{"formula": "Cd4ZnTe5", "sg": "Imm2", "xc": "GGA-PBEsol", "hole mass (harmonic mean over directions) [m_e]": 0.158, "shear modulus (Hill average) [GPa]": 15.62, "Young's modulus (Hill average) [GPa]": 41.78, "Poisson's ratio (Hill average)": 0.337, "longitudinal speed of sound in a polycrystal [km/s]": 3.301}
{"formula": "BaCu2O4", "sg": "I4_1/a", "xc": "GGA-PBEsol", "computed band gap [eV]": 0.72}
{"formula": "La2PdAgGe2", "sg": "P-6m2", "xc": "MACE-MPA-0 (machine-learned potential)", "remark": "without LO-TO splitting", "highest zone-center phonon [cm-1]": 179}
{"formula": "Mg2NbCu3", "sg": "P4/mmm", "xc": "GGA-PBEsol", "resistivity times mean free path, ρλ (in the basal plane) [10⁻¹⁶ Ω m²]": 8.020, "resistivity times mean free path, ρλ (along c) [10⁻¹⁶ Ω m²]": 29.24, "Poisson's ratio (Hill average)": 0.308, "longitudinal speed of sound in a polycrystal [km/s]": 5.070, "transverse speed of sound in a polycrystal [km/s]": 2.670, "elastic Debye temperature [K]": 362.3}